DFT results

1. LaPdSi [P-6m2]: PET-MAD-S 1.6 (machine-learned potential) K<sub>0</sub> 82 GPa
2. CaMgYZn [P4mm]: r2SCAN ρ(300 K) 41.4 uOhm cm
3. Co2Ni2Ga3Hg [Fmmm]: PBEsol atomic volume 12.6 A^3/atom
4. Sn2Zn2SSe3 [R3m]: PBEsol ΔE<sub>f</sub> -0.43 eV atom⁻¹
5. potassium gallium hydride [F-43m]: r2SCAN ΔE<sub>f</sub> -0.22 eV atom⁻¹
6. MnAuNi [I4mm]: PBEsol+DMFT (remark: not the ground state) calculated bandgap energy 0.00 eV
7. Al<sub>5</sub>NP<sub>4</sub> [R3m]: HSE06 atomic volume 18.4 A^3/atom
8. CsRbAu<sub>2</sub>H<sub>6</sub> [I-4m2]: r2SCAN (remark: doubtful) average electron effective mass 0.46 mₑ
9. K2YBiTe4 [P2/m]: r2SCAN total (electronic + ionic) dielectric constant 19.6
10. YLaSi<sub>2</sub> [Pmc2<sub>1</sub>], on the lattice of CaLaSi2: PBEsol density of states N(E) averaged over approximately E<sub>F</sub> ± 0.2 eV 0.680 states/eV per atom
11. SnTiSi<sub>2</sub>O<sub>7</sub> [C2]: r2SCAN crystal density 4.290 g cm⁻³, average nearest-neighbor distance 1.706 Å, lattice constant a 6.853 Å, lattice parameter b 8.365 Å, unit cell dimension c 4.587 Å, β (conventional cell) 99.76 °
12. K<sub>5</sub>LiO<sub>2</sub>Po [P4/mmm]: PET-MAD-S 1.6 (machine-learned potential) K<sub>0</sub> 22 GPa